Calculated properties

Formula; Space group; Case; Functional; Slip vector length [Å]
Si; P63/mmc; slip by 1/3[-1-123] on the (11-22) plane, slip between atomic layers separated by 1.23 Å; r2SCAN; 7.410
MoSi2; I4/mmm; slip by 1/2[1-11] on the (110) plane, interplanar spacing at the slip plane 2.28 Å, 2% biaxial compressive strain in the slip plane; r2SCAN; 4.427
BP; F-43m; slip by 1/2[1-10] on the (111) plane, shuffle set; r2SCAN; 3.208
CdSe; F-43m; slip by 1/2[1-10] on the (111) plane, glide set; r2SCAN; 4.337